{"compound": "ScAg2Si2", "space_group": "I4/mmm", "method": "DFT-PBEsol", "formation energy [eV/atom]": -0.3}
{"compound": "SrTiF6 (strontium hexafluorotitanate)", "space_group": "R-3m", "method": "WC", "volume [Å³/atom]": 13}
{"compound": "PbSi4C", "space_group": "Imm2", "system": "-3.6% strain along [010], no Poisson relaxation", "method": "hybrid DFT (HSE06)", "density of states within about 0.2 eV of the Fermi level [states/eV per atom]": 0.220, "uniaxial stress, positive in tension [GPa]": -6.631}
{"compound": "FeMn3B2", "space_group": "Fmm2", "system": "(001) biaxial strain, ε = -1%", "method": "HSE12s", "density of states within about 0.2 eV of the Fermi level [states/eV per atom]": 0.246, "energy relative to the unstrained cell [meV/atom]": 4.066, "mean in-plane stress, positive in tension [GPa]": -7.922}
{"compound": "CuAl4", "space_group": "R-3m", "method": "PET-OMat-S (machine-learned potential)", "volume [Å³/atom]": 15}
{"compound": "Zn5Cu3", "space_group": "P4/mmm", "method": "PET-OMAD-S (machine-learned potential)", "remark": "doubtful: it relaxed to a cell whose proportions differ from the given one's by over 8%", "formation energy [eV/atom]": -0.1}
{"compound": "ordered In0.25Al0.75As", "space_group": "P-43m", "system": "under uniaxial strain of -0.8% in the [001] direction", "method": "DD-r2SCANH", "computed band gap [eV]": 2.2}
{"compound": "Ni3Sn", "space_group": "P6_3/mmc", "system": "(10-10) biaxial strain, ε = +0.8%", "method": "SevenNet-l3i5 (machine-learned potential)", "energy relative to the unstrained cell [meV/atom]": 1.082, "mean in-plane stress, positive in tension [GPa]": 1.658}
{"compound": "Sr6Bi3IBr2", "space_group": "C2/m", "method": "hybrid DFT (HSE06)", "remark": "without LO-TO splitting", "highest zone-center phonon [cm-1]": 134}
{"compound": "Hf2W3Mn", "space_group": "R-3m", "method": "DFT-PBEsol", "formation energy [eV/atom]": -0.2}
{"compound": "CrCo2Ni2", "space_group": "C2/m", "method": "rVV10", "remark": "doubtful", "magnetic moment [μB/atom]": 0.4}
{"compound": "CsKNa2Te2", "space_group": "P4mm", "system": "-1.2% biaxial strain in the (110) plane", "method": "PET-OMat-S (machine-learned potential)", "remark": "without LO-TO splitting", "highest zone-center phonon [cm-1]": 173}
{"compound": "VReS3Te", "space_group": "P3m1", "method": "HSE06+D3(BJ)", "volume [Å³/atom]": 17}
{"compound": "FrGaO2", "space_group": "I-42d", "system": "(001) biaxial strain, ε = -3.6%", "method": "DFT-PBEsol", "energy relative to the unstrained cell [meV/atom]": 12.13, "mean in-plane stress, positive in tension [GPa]": -2.892}
{"compound": "SrAg2Al", "space_group": "R3m", "method": "DFT (r2SCAN)", "volume [Å³/atom]": 25}
{"compound": "Ag3PS4 (silver thiophosphate)", "space_group": "P-43m", "method": "hybrid DFT (HSE06)", "electron effective mass [m_e]": 0.36}